Calculated properties

Task: estimate the DFT-PBEsol result for orthorhombic VTiO4 (Cmmm).
Answer: electronic density of states near the Fermi level (within about 0.4 eV) 0.432 states/eV per atom, spin polarization near E_F 86.33 % and largest on-site spin moment 0.917 Bohr magnetons

Task: estimate the DFT-PBE result for RhCuAl4 (I422).
Answer: electronic density of states near the Fermi level (within about 0.4 eV) 0.405 states/eV per atom

Q: What does revPBE give for a neutral Si vacancy in tetragonal GeSiCSn (P-4m2) (32 atoms/cell) (remark: doubtful)?
A: The electronic density of states near the Fermi level (within about 0.4 eV) is 0.197 states/eV per atom.

Q: What does rev-vdW-DF2 give for a Zn-on-In substitution in tetragonal LiInO (P4/mmm) (ε_biaxial = -1.5%, strain plane (001) in the ordered-cell basis, doping level 1/8)?
A: The electronic density of states near the Fermi level (within about 0.4 eV) is 0.173 states/eV per atom.

Q: What does DFT-PBEsol give for a neutral Ge vacancy (next to 4 Si) in SnSi2Ge3 (P3m1) (24-atom cell)?
A: The electronic density of states near the Fermi level (within about 0.4 eV) is 0.237 states/eV per atom.

Task: estimate the optB86b-vdW result for a Nb-on-Ti substitution in cubic Al16Ir7Ti6 (Fm-3m) (1 in every 6 substituted).
Answer: electronic density of states near the Fermi level (within about 0.4 eV) 0.395 states/eV per atom

Task: estimate the AM05 result for a Zn-on-Si substitution (next to 3 Ni and 6 Pd) in trigonal Ni3Pd3GeSi2 (P3) (1 in every 6 substituted).
Answer: electronic density of states near the Fermi level (within about 0.4 eV) 0.373 states/eV per atom

Q: What does DFT-PBE give for Te substituting for Cl in a sheet of Fe2AsCl (25% Te)?
A: The electronic density of states near the Fermi level (within about 0.4 eV) is 0.588 states/eV per atom, the spin polarization near E_F is 7.93 %, the net spin magnetisation per cell is 16.66 Bohr magnetons and the largest on-site spin moment is 2.288 Bohr magnetons.